Computed values

triclinic Zn₃Fe₂Al₄Te₁₂ (space group #1)
functional: r2SCAN+rVV10
largest atomic magnetic moment: 3.43 μ_B
saturation magnetization: 0.00 T
magnetic energy difference ΔE = E_other − E_FM (lowest-energy other order): -347 meV per magnetic atom

hexagonal Th₃Mo₂Os₅ (space group #187)
functional: r²SCAN
heat of formation: -0.17 eV atom⁻¹

cubic Tl₄In₂Se₅ (space group #213)
functional: HSE06+D3
heat of formation: -0.40 eV atom⁻¹

orthorhombic CaTcO₃ (010) (space group #62)
functional: r²SCAN
specific surface energy: 1.47 J m-2

monoclinic Cu₄MnFeO₆ (space group #8)
functional: r2SCAN+U
largest atomic magnetic moment: 3.90 μ_B
saturation magnetization: 0.00 T
magnetic energy difference ΔE = E_other − E_FM (lowest-energy other order): -33 meV per magnetic atom

orthorhombic Ti₄MnGaAl₂ (120) (space group #47)
functional: r²SCAN
specific surface energy: 1.96 J m-2

Os3IrB4 (space group P-6m2)
functional: r²SCAN
bulk modulus B: 362 GPa

tetragonal Mn₂Ir₃Al₃ (104) (space group #123)
functional: r²SCAN
specific surface energy: 2.24 J m-2

monoclinic bismuth orthoniobate (space group #9)
functional: r²SCAN
D_calc: 5.57 g/cm^3
cohesive energy of the solid: 5.54 eV atom⁻¹
experimental value: BiNbO4 (phase not stated): density 7.297 g/cm³ (from XRD lattice parameters)

orthorhombic barium monoferrite (space group #36)
functional: HSE06
calculated smallest direct band-gap energy E_g,dir: 4.69 eV
D_calc: 4.76 g/cm^3
energy relative to competing phases: -46 meV/atom
experimental value: density 4.806 g/cm³ (orthorhombic, X-ray density, XRD Rietveld refinement)

orthorhombic CaYMnC₂ (101) (space group #62)
functional: r²SCAN
vacuum work function: 2.81 eV

monoclinic GeIr₂O₇ (space group #14)
functional: r2SCAN+rVV10
heat of formation: -1.12 eV atom⁻¹

orthorhombic NbBi₂Sb (space group #49)
functional: r2SCAN+rVV10
mean atomic volume: 26.6 Å³ per atom

Mn2Os2O7 (space group I4122)
functional: r²SCAN
G-modulus: 87 GPa
Young's modulus E: 218 GPa

monoclinic Co₃TiS₅ (space group #8)
functional: r2SCAN+rVV10
D_calc: 3.99 g/cm^3
energy relative to competing phases: 123 meV/atom
cohesive energy of the solid: 4.66 eV atom⁻¹
Fermi-level density of states: 0.39 per eV per atom

ScZrFe4 (space group F-43m), (100) surface
functional: r²SCAN
vacuum work function: 3.52 eV

cubic Ti₂MoMn (space group #225)
functional: PBEsol
calculated energy gap: 0.00 eV

hexagonal HfGeF₈ (space group #180)
functional: r2SCAN+rVV10
heat of formation: -3.31 eV atom⁻¹

monoclinic AlTaWO₇ (space group #14)
functional: r2SCAN+rVV10
energy relative to competing phases: 80 meV/atom
cohesive energy of the solid: 6.85 eV atom⁻¹

monoclinic Ti₉In₃O₂ (space group #12)
functional: PBEsol+DMFT at 600 K with a fixed double counting
spectral weight on magnetic ions normalised to the total at the poorer edge of the DMFT energy gap, assigned 0 if there is no gap or a broad band sets it: 0.00 %

monoclinic MgB₁₃H₁₁ (space group #12)
functional: r²SCAN
mean atomic volume: 12.3 Å³ per atom

YMgAsSe (space group Pmmn)
functional: r2SCAN+rVV10
bulk modulus B: 73 GPa

tetragonal Mn₂SiO₆ (space group #136)
functional: r2SCAN+U
bulk modulus B: 268 GPa

caesium silver antimony chloride double perovskite (111) (space group #225)
functional: r²SCAN
VBM depth below vacuum: 5.23 eV